Within SG4, the (110) surface of CaMg2Y3 in P4/mmm (10.6 Å film) is found to have an electronic density of states near the Fermi level (within about 0.2 eV) of 1.475 states/eV per atom.

Bi3 Mg4 Rb1 in P4/mmm was studied in PBEsol, where its theoretical maximum gap around the Fermi energy equals 0.388 eV and its theoretical energy gap between occupied and unoccupied states equals 0.388 eV.

Within r2SCAN, the Au1 Pt2 Zn3(110) surface in P4/mmm (slab thickness = 8.0 Å) (remark: doubtful) is found to have an electronic density of states near the Fermi level (within about 0.2 eV) of 0.326 states/eV per atom.

Ag1 Ru2 Y4 in R-3m was studied in PET-OMat-S (machine-learned potential), where its formation energy from the elements equals -0.30 eV atom⁻¹.

Neutral antisite hafnium on the cobalt sublattice (9-fold site) in Al1 Co1 Hf1 in P31m (27-atom supercell, referenced to the pure elements) was studied in vdW-DF-cx (remark: doubtful: it includes the strain energy of another functional's geometry), where its formation energy equals 2.99 eV.

Within HSE06, the Co1 Cu3 In6(11-20) surface in P3m1 (slab thickness = 6.7 Å) is found to have an electronic density of states near the Fermi level (within about 0.2 eV) of 0.406 states/eV per atom.

Within HISS, the (100) surface of Zr2PdSi2 in Immm (7.6 Å film) is found to have a theoretical band gap of 0.00 eV.

The (110) surface of VCo3Ga2 in P4/mmm (3.8 Å film) was studied in r2SCAN (remark: doubtful), where its theoretical band gap equals 0.00 eV.

CoPtNi2 in I-4m2 was studied in EAM (force field), where its lowest zone-centre optic mode frequency (negative when imaginary) equals 147.5 cm⁻¹.

A germanium-for-gallium substitution (next to 2 N) in As2 Ga3 N1 in C2221 (1 out of 12) was studied in HSE06, where its energy of substitution equals 1.90 eV.

C13 Cd11 N26 Sr2 in P-1 (long dopant–dopant distance) was studied in HSE06, where its minimum Sr–Sr separation equals 5.331 Å.

A free-standing 2D crystal of F4 Zr1 in Ccce (3 ML) was studied in r2SCAN+D3(BJ)-ATM, where its average electron effective mass equals 2.47 m_0.

Within DD-RSH-CAM, a rhodium-for-copper substitution in delafossite LaCuO2 in R-3m (1 out of 8) is found to have a theoretical energy gap between occupied and unoccupied states of 3.648 eV, a total magnetization of the cell of 2 μB and a largest local magnetic moment (spin contribution) of 1.770 μB.

Cl1 S5 Se6 Sn4 Zr2 in Pm (dopants on nearby sites) was studied in PET-MAD-S 1.6+D3(BJ) (machine-learned potential), where its defect pairing energy (negative when pairing is favourable) equals 0.581 eV.

Within PET-MAD-S 1.6 (machine-learned potential), Au3 Fr1 Se2 in C2/m is found to have a G_H of 6.17 GPa, a Hill-averaged Young's modulus of 15.80 GPa, a polycrystalline Poisson's ratio ν (Hill average) of 0.281, a longitudinal sound velocity v_l (polycrystalline) of 1.545 km s⁻¹, a polycrystalline shear wave velocity of 0.853 km s⁻¹ and a Debye characteristic temperature from elastic data of 89.37 K.

An indium-for-niobium substitution in δ′-NbN in P63/mmc (1 out of 18) was studied in r2SCAN+SOC, where its electronic density of states near the Fermi level (within about 0.4 eV) equals 0.257 states/eV per atom.

Zr2Mo3Ir in P63/mmc was studied in PBEsol, where its formation energy from the elements equals -0.35 eV atom⁻¹.

The (010) surface of HfSiC2 in Pmc21 (6.2 Å film) was studied in PBEsol, where its ionization energy equals 4.17 eV.

A neutral cadmium vacancy (next to 4 Te) in Cd3 Hg3 S2 Te4 in Pm (24-atom supercell, referenced to the pure elements) was studied in LDA (remark: doubtful: it includes the strain energy of another functional's geometry), where its formation energy equals 2.18 eV.

Within r2SCAN+D3(BJ)-ATM, a palladium-for-lithium substitution in Li1 O8 Sb3 in P21/c (1 out of 4) is found to have an energy of substitution of 5.20 eV.

Within r2SCAN, the Al3 Ti2 Zn1(10-10) surface in P63/mmc (slab thickness = 13.3 Å) is found to have a mean nearest-neighbour distance of 2.625 Å, an extent of the slab's atomic coordinates along the surface normal of 12.35 Å and a shortest interatomic distance of 2.399 Å.

Within PBEsol, an antimony-for-phosphorus substitution in rock-salt InP in Fm-3m (1 out of 16) is found to have an electronic density of states near the Fermi level (within about 0.4 eV) of 0.507 states/eV per atom.

Within HSE06, the Ge1 Pt1 Sc1(001) surface in Pnma (slab thickness = 11.1 Å) is found to have a work function φ of 3.45 eV.

Within PBEsol, a neutral antimony interstitial in Ni1 Pd3 Sb8 in R-3 (24-atom supercell, referenced to the pure elements) (remark: doubtful: the cell, or its vacuum, may be too small for this result) is found to have a formation energy of 2.67 eV.